{"formula": "clean Si(001)-2×1, strained by +1.5% in its plane", "case": "neutral P atom on Si's site, 2.44 nm² cell", "xc": "rev-vdW-DF2//r²SCAN+rVV10", "remark": "r2SCAN+rVV10 missed its lab check; the reference's carrier lies at the surface, so it depends on that one's depth", "ΔE_seg, 9th-to-6th-layer, negative = favorable [eV]": -0.11}